Simulation summary

tantalum monocarbide (space group P-62m, hexagonal) by HSE => ΔHf -0.2 eV atom⁻¹ [expt.: TaC (Fm-3m): formation enthalpy = -146.5 kJ/mol (298 K)]
WCoPt (space group Imm2) by LDA => DOS within ~0.2 eV of EF 0.768 states/eV per atom, Fermi-surface average of vF 4.069 10⁵ m/s
AgAuGe2Se2S4 (space group Cm, monoclinic) by r²SCAN+D3(BJ) => DOS within ~0.4 eV of EF 0.398 states/eV per atom, shear modulus (VRH average) 11.45 GPa, isotropic Young's modulus in the Voigt–Reuss–Hill (VRH) scheme 29.65 GPa, highest Γ-point phonon frequency of the simulation cell 428.2 cm^-1, Hill-averaged Poisson ratio 0.295
BaPbGa2Al2Se8 (space group P422, tetragonal) by HSE => ΔHf -1.1 eV atom⁻¹
InBrI2 (space group Cm, monoclinic) by RS-DDH => theoretical minimum direct band gap 3.696 eV
Mg2SrBr6 (space group P-62m, hexagonal) by r²SCAN => ΔHf -1.8 eV atom⁻¹
PtAg5 (space group P2/m, monoclinic) by WC => DOS within ~0.4 eV of EF 0.284 states/eV per atom
LiRhF4 (space group Cmmm, orthorhombic) by r²SCAN+D3(BJ) => ΔHf -2.3 eV atom⁻¹
magnesia (space group R3m, rhombohedral) by r²SCAN => min. optical phonon freq. at Γ (imag. as negative) 121.5 cm^-1, ε∞ (isotropic average) 2.835, directionally averaged long-wavelength refractive index 1.684, double refraction (ne − no) 0.009 [expt.: MgO (Fm-3m): refractive index = 1.74 (at 589 nm); MgO (phase not stated): electronic permittivity = 2.95 (square of refractive index, labelled sodium D line)]
PtAu2Al (space group I-4m2, tetragonal) by GGA-PBEsol => atomic volume 16 Å3/atom
A15 vanadium-gallium by PET-MAD-S 1.6 (machine-learned potential) => atomic volume 13 Å3/atom
ordered Sn0.125Si0.875 (space group Amm2, orthorhombic) by MN15-L => theoretical Eg 0.5 eV